c-Si, ruthenium at an interstitial site (Ru(i)), charge +1, spin 1/2, about D2d symmetry, nucleus: Si with 4 Si at 2.33 to 2.36 Å, 4.8 Å from the atom with the most spin, mean of 4 alike by PBEsol on HSE06 geometries (remark: the isotropic part lacks core polarization) => isotropic HFCC of ²⁹Si 3.29 MHz, ²⁹Si anisotropic HFCC A_aniso (A∥ = A_iso + 2A_aniso) 0.13 MHz